Computed values

We ran r2SCAN on Mg2C3 (space group Pnnm) (+2% biaxial strain in the (001) plane, other dimensions held) (remark: doubtful) and found that its hole mass (harmonic mean over directions) is 1.239 m_e.
We ran LDA on LaH2I (space group R-3m) and found that its hole mass (harmonic mean over directions) is 1.054 m_e.
We ran r2SCAN on trigonal CsNaTeSe (space group P3m1) (remark: doubtful: two programs disagree under PBEsol) and found that its hole mass (harmonic mean over directions) is 1.561 m_e.
We ran r2SCAN on orthorhombic B4BiAsSb2 (space group Amm2) and found that its hole mass (harmonic mean over directions) is 0.183 m_e.
We ran vdW-DF-cx on monoclinic CaSnAs2O8 (space group C2/m) and found that its hole mass (harmonic mean over directions) is 2.048 m_e.
When tetragonal Fr2AsOF5 (space group I4mm) is calculated with LDA (remark: doubtful), the hole mass (harmonic mean over directions) is 2.041 m_e.
We ran r2SCAN on Ba2AgSbO6 (space group I4/m) (+2.4% uniaxial strain along [001], other dimensions held) (remark: doubtful: two programs disagree under PBEsol) and found that its hole mass (harmonic mean over directions) is 3.503 m_e.
We ran HLE17 on HgCl (space group I4/mmm) and found that its hole mass (harmonic mean over directions) is 1.552 m_e.
We ran BEEF-vdW on rhombohedral sodium cyanide (space group R3m) (remark: doubtful) and found that its hole mass (harmonic mean over directions) is 6.822 m_e.
We ran PBEsol on monoclinic K2Cd2STeSe (space group Cm) (+1.5% (001) biaxial strain, out-of-plane dimension fixed) (remark: doubtful) and found that its hole mass (harmonic mean over directions) is 0.487 m_e.
We ran r2SCAN+D3(BJ) on C4H5N3O2 (space group P1) (at 4 GPa) and found that its hole mass (harmonic mean over directions) is 1.514 m_e.
When rhombohedral perovskite BiAlO3 (under uniaxial strain of -1.2% in the [11-20] direction) is calculated with PBEsol (remark: doubtful), the hole mass (harmonic mean over directions) is 1.550 m_e.